Computed values

bare, unpassivated (0001) surface of the α polymorph of Al2O3, S atom (bonded to C, and to Al of the surface) of intact adsorbed COS, surface coverage 0.73 nm⁻²
functional: PBEsol ΔSCF on r2SCAN+rVV10 geometries
remark: its lab check passed, but had no case like this
core-level S 2p3/2 binding energy (from the vacuum level of the adsorbate-free surface, calibrated to one measured line): 168.15 eV